Simulation summary

SnTe2 [P63mc] was studied in r²SCAN-L, where its density of states within about 0.4 eV of the Fermi level equals 0.460 states/eV per atom. trigonal Ba2Ag6In(10-11) surface [P-3m1] (8.2 Å thick film) was studied in HSE06, where its work function equals 3.19 eV. orthorhombic Ag2In(010) surface [Pnma] (6.3 Å thick film) was studied in r²SCAN+SOC (remark: doubtful: it includes the strain energy of another functional's geometry), where its surface energy equals 0.83 J/m². Sn substituting for Mg in Sr2MgAg [P4/mmm] (1 in 8) was studied in TM, where its density of states within about 0.4 eV of the Fermi level equals 0.783 states/eV per atom. K2NiF4-type Ca2SiO4(100) surface (3.6 Å thick film) was studied in PET-OMat-S (machine-learned potential), where its surface energy equals 0.87 J/m². Within WC, monoclinic Ga2Ti2O7(010) surface [P21/c] (4.9 Å thick film) is found to have a calculated band gap of 2.77 eV. Within r²SCAN+SOC, orthorhombic Pt2Cu [Cmcm] is found to have a formation energy of -0.11 eV per atom. Within LDA, the (110) surface of RbScO2 [I-42d] (10.5 Å film) is found to have an electron affinity of 1.88 eV. monoclinic Ba2Mg2ScBi4(001) surface [C2/m] (7.2 Å thick film) was studied in PBEsol, where its calculated band gap equals 0.00 eV. Within r2SCAN, Nb on the Cu site in stannite Cu2ZnGeSe4 [I-42m] (1 in every 8 substituted) is found to have a lattice constant a of 5.634 Å, a lattice constant c of 11.36 Å, a mean distance from the doped site to its 4 nearest neighbours of 2.473 Å and a change in volume per atom of 3.566 %. Within r2SCAN, monoclinic PtPd2Au(11-20) surface [C2/m] (8.3 Å thick film) is found to have a density of states within about 0.2 eV of the Fermi level of 1.513 states/eV per atom. Si on the Sb site (site 1 of 3) in rhombohedral Sn2BiSb3Te8 [R3m] (x_Si = 8.33%) was studied in rVV10, where its calculated gap between filled and empty levels equals 0.000 eV. CaCrF5 [C2/c] was studied in PBEsol+U, where its largest spin moment on one atom equals 2.801 μB. A neutral Pd vacancy defect (site 5 of 6) in tetragonal Pd15CuIn4 [P4/mmm] (40-atom cell, chemical potentials of the pure elements) was studied in PBEsol, where its formation energy equals 1.23 eV. Within SG4, trigonal NiBiTe(11-20) surface [P3m1] (8.0 Å thick film) (remark: doubtful) is found to have a density of states within about 0.2 eV of the Fermi level of 0.428 states/eV per atom. Within HISS+SOC, beta-RbSiH3(001) surface (13.2 Å thick film) is found to have an ionization energy of 4.98 eV. Mg2ScNbO6 [R3] was studied in HSE06, where its calculated widest gap near the Fermi level equals 5.403 eV and its calculated gap between filled and empty levels equals 5.403 eV. Within r2SCAN, Li substituting for Cd in Mg2CdZn2O5 [I-4m2] (1 in 5) (remark: doubtful) is found to have a substitution energy of 0.33 eV. Within PBEsol, the (101) surface of HfMnAu4 [P4/mmm] (9.6 Å film) is found to have a work function of 4.87 eV. Within MACE-MPA-0 (machine-learned potential), Cd5S2Se3 [C2] is found to have a formation energy of -0.64 eV per atom. Within r2SCAN, a neutral In vacancy defect in tetragonal In2GaP2As [I-4m2] (30-atom cell, chemical potentials of the pure elements) is found to have a formation energy of 3.94 eV. Within r2SCAN, neutral interstitial Cu in tetragonal CuMnTe2 [P-4m2] (32-atom cell, chemical potentials of the pure elements) is found to have a formation energy of -0.07 eV. tetragonal InAl2As2Sb(100) surface [I-4m2] (6.3 Å thick film) was studied in LDA, where its electron affinity equals 4.89 eV. triclinic Ta4IrRhNi16 [P-1] was studied in r2SCAN, where its formation energy equals -0.23 eV per atom. Within PET-OMat-S (machine-learned potential), cubic Pd3In(311) surface [Pm-3m] (6.0 Å thick film) is found to have a surface energy of 1.28 J/m². Sn on the Sb site (site 2 of 5) in orthorhombic In4Ga4As3Sb5 [Pmm2] (1 in every 10 substituted) was studied in PET-OMat-S (machine-learned potential), where its substitution energy equals 0.48 eV. Within PBEsol, Cd substituting for Hg in Cu2HgSiS3Te [Cm] (1 in 4) is found to have a calculated widest gap near the Fermi level of 0.331 eV and a calculated gap between filled and empty levels of 0.331 eV. A sheet of tetragonal In2PbF4 [I4/mmm] (layer count 2) was studied in r²SCAN+rVV10, where its mean distance to the nearest neighbour equals 2.461 Å, its height between the outermost atoms equals 13.71 Å and its mean spacing of the layers equals 7.886 Å. Vanadium on the Si site in orthorhombic BeSiN2 (1 in every 8 substituted) was studied in DSH, where its calculated widest gap near the Fermi level equals 5.045 eV, its calculated gap between filled and empty levels equals 5.045 eV, its net spin moment of the cell equals 1 μB and its largest spin moment on one atom equals 0.859 μB. A neutral Zn vacancy defect (site 1 of 3) in rhombohedral HgZn5S4Te2 [R3] (24-atom cell, chemical potentials of the pure elements) was studied in PBEsol, where its formation energy equals 2.67 eV. Within PET-OMAD-S+D3(BJ) (machine-learned potential), a neutral N vacancy (next to 2 Hf and 4 Sc) in MgSc6HfN8 [C2/m] (48-atom cell, from the pure elements) is found to have a formation energy of 4.42 eV. Within PET-OMat-S+D3(BJ) (machine-learned potential), monoclinic MgCdTi2N4 [Pc] is found to have a formation energy of -1.07 eV per atom.